| Compound | Symmetry | Theory | Remark | Result |
|---|---|---|---|---|
| ScAs3S6 | P21/m | r2SCAN + SOC | The undoped crystal's own electrons and holes change the coefficient by 10 μV/K or more up to 10¹⁸ per cm³ at 600 K and up to 10¹⁹ at 900 K, and the second set's often at heavier doping and lower temperature too. Those values, of which some even have their sign reversed, hang on the gap, and on giving electrons and holes the same relaxation time. r2SCAN usually makes a gap too narrow. HSE06 gives these bands a gap of 1.25 eV | undoped Seebeck coefficient (600 K) -348 μV/K; undoped Seebeck coefficient (900 K) -252 μV/K |
| CuGaSeS | No. 24 | r2SCAN + SOC | The undoped crystal's own electrons and holes change the coefficient by 10 μV/K or more up to 10¹⁸ per cm³ at 900 K, and the second set's often at heavier doping and lower temperature too. Those values hang on the gap, and on giving electrons and holes the same relaxation time. r2SCAN usually makes a gap too narrow. HSE06 gives these bands a gap of 1.72 eV | undoped Seebeck coefficient (a, 600 K) -548 μV/K; undoped Seebeck coefficient (a, 900 K) -362 μV/K; undoped Seebeck coefficient (b, 600 K) -544 μV/K; undoped Seebeck coefficient (b, 900 K) -359 μV/K; undoped Seebeck coefficient (c, 600 K) -542 μV/K; undoped Seebeck coefficient (c, 900 K) -368 μV/K |
| Sb2SeS2 | Pnma | r2SCAN + SOC | The undoped crystal's own electrons and holes change the coefficient by 10 μV/K or more up to 10¹⁸ per cm³ at 600 K and up to 10¹⁹ at 900 K, and the second set's often at heavier doping and lower temperature too. Those values, of which some even have their sign reversed, hang on the gap, and on giving electrons and holes the same relaxation time. r2SCAN usually makes a gap too narrow. HSE06 gives these bands a gap of 0.73 eV | undoped Seebeck coefficient (a, 300 K) 514 μV/K; undoped Seebeck coefficient (a, 600 K) 308 μV/K; undoped Seebeck coefficient (a, 900 K) 200 μV/K; undoped Seebeck coefficient (b, 300 K) -11 μV/K; undoped Seebeck coefficient (b, 600 K) -93 μV/K; undoped Seebeck coefficient (b, 900 K) -117 μV/K |
| Sc3InS6 (scandium indium sulfide) | No. 146 | r2SCAN + SOC | - | undoped Seebeck coefficient (a, 900 K) -350 μV/K; undoped Seebeck coefficient (c, 900 K) 154 μV/K |
| half-Heusler LiMgAs | - | r2SCAN + SOC | - | undoped Seebeck coefficient (900 K) -437 μV/K |
| PtGeS | Pca21 | r2SCAN + SOC | The undoped crystal's own electrons and holes change the coefficient by 10 μV/K or more up to 10¹⁸ per cm³ at 900 K, and the second set's often at heavier doping and lower temperature too. Those values hang on the gap, and on giving electrons and holes the same relaxation time. r2SCAN usually makes a gap too narrow. HSE06 gives these bands a gap of 1.39 eV | undoped Seebeck coefficient (600 K) -273 μV/K; undoped Seebeck coefficient (900 K) -174 μV/K |
| CaZn2As2 (calcium zinc arsenide) | No. 164 | HSE06 + SOC | - | undoped Seebeck coefficient (600 K) -252 μV/K; undoped Seebeck coefficient (900 K) -215 μV/K |
| MgHgSi2As4 | I-4 | HSE06 + SOC | - | undoped Seebeck coefficient (900 K) -554 μV/K |
| Ag2CdSnSeS3 | No. 8 | r2SCAN + SOC | The undoped crystal's own electrons and holes change the coefficient by 10 μV/K or more up to 10¹⁸ per cm³ at 600 K and up to 10¹⁹ at 900 K, and the second set's often at heavier doping and lower temperature too. Those values, of which some even have their sign reversed, hang on the gap, and on giving electrons and holes the same relaxation time. r2SCAN usually makes a gap too narrow. HSE06 gives these bands a gap of 1.14 eV | undoped Seebeck coefficient (third, 300 K) -655 μV/K; undoped Seebeck coefficient (third, 600 K) -341 μV/K; undoped Seebeck coefficient (third, 900 K) -237 μV/K |
| MgP4 (magnesium tetraphosphide) | No. 14 | r2SCAN + SOC | The undoped crystal's own electrons and holes change the coefficient by 10 μV/K or more up to 10¹⁹ per cm³ at 900 K, and the second set's often at heavier doping and lower temperature too. Those values hang on the gap, and on giving electrons and holes the same relaxation time. r2SCAN usually makes a gap too narrow. HSE06 gives these bands a gap of 1.20 eV | undoped Seebeck coefficient (best conducting, 600 K) -368 μV/K; undoped Seebeck coefficient (best conducting, 900 K) -276 μV/K; undoped Seebeck coefficient (second, 600 K) 271 μV/K; undoped Seebeck coefficient (second, 900 K) 236 μV/K; undoped Seebeck coefficient (third, 600 K) 92 μV/K; undoped Seebeck coefficient (third, 900 K) 58 μV/K |
| rhombohedral molybdenum disulfide | - | HSE06 + SOC | - | undoped Seebeck coefficient (900 K) -53 μV/K |
| ZB indium arsenide | - | r2SCAN + SOC | The undoped crystal's own electrons and holes change the coefficient by 10 μV/K or more up to 10¹⁹ per cm³ at 300 K, up to 10¹⁹ at 600 K and up to 10²⁰ at 900 K, and the second set's often at heavier doping and lower temperature too. Those values, of which some even have their sign reversed, hang on the gap, and on giving electrons and holes the same relaxation time. r2SCAN usually makes a gap too narrow. HSE06 gives these bands a gap of 0.32 eV | undoped Seebeck coefficient (300 K) -92 μV/K; undoped Seebeck coefficient (600 K) -76 μV/K; undoped Seebeck coefficient (900 K) -70 μV/K |